Computed values

* Pb5STe4 (R-3m): PBEsol bulk modulus 47 GPa